When the Al1 B1 In1 P3(11-20) surface (space group P3m1) (3.7 Å film) is calculated with r2SCAN+D4 (remark: doubtful: it includes the strain energy of another functional's geometry), the surface energy is 0.50 J/m2.

When antimony on the tantalum site (Sb<sub>Ta</sub>) in ferroelectric LiTaO<sub>3</sub> (space group R3c) (1 in 14) is calculated with HSE06, the computed widest gap near the Fermi level is 5.454 eV and the computed gap between filled and empty levels is 5.454 eV. As measured, undoped LiTaO3 (R3c) has a band gap of 4.7 eV.